Computed values

Calculations on Rb₂O₂ in Immm, orthorhombic with derived from G0W0 with the Bethe-Salpeter equation (from r²SCAN) yield a computed optical bandgap mismatch relative to a target of 3.9 eV of 0.41 eV.

Calculations on Lu3Ir7CuB2 in C2 (no spin) with r2SCAN yield a computed bandgap of 0.00 eV.

With PBE, we obtain for Sb₅As₃O₁₂ in P1, triclinic a density of 4.21 g/cc, a signed distance to the hull of all other phases (positive above) of 6 meV atom⁻¹ and a cohesive energy Ec of 4.25 eV/atom.

With r²SCAN+U, we obtain for Ba₄FeO₅ in P4̄m2, tetragonal a computed bandgap of 1.32 eV.

Calculations on RhUTe in I4/mmm, tetragonal with PBE yield a density of 11.17 g/cc, a signed distance to the hull of all other phases (positive above) of 187 meV atom⁻¹, a cohesive energy Ec of 5.27 eV/atom and a density of states at the Fermi level of 1.90 per eV per atom.

With r2SCAN, we obtain for ordered Cs₀.₅Na₀.₅Rh₂As₂ in P4/mmm, tetragonal a V/N of 21.6 Å³/atom.

Calculations on Pr2NiGaO6 in P-1 with r2SCAN (remark: 4f moments left out) yield a net spin moment of 0.00 Bohr magnetons per atom.

With r²SCAN+U+rVV10, we obtain for Rb3Fe2Br2Cl7 in C2/m a net spin moment of 0.00 Bohr magnetons per atom.

Calculations on BaFe₂O₂S₂ in Pmna, orthorhombic with r2SCAN yield a V/N of 19.9 Å³/atom.

Calculations on VRhPd₂ in Cmcm, orthorhombic with r2SCAN yield an E_form of -0.27 eV/atom.

Calculations on Ta₂RuPdSn₂ in I4̄2d, tetragonal with PBE yield a net spin moment of 0.00 Bohr magnetons per atom.

With HSE06, we obtain for LiTl₂LuF₆ in Fm3̄m, cubic a computed bandgap of 5.51 eV.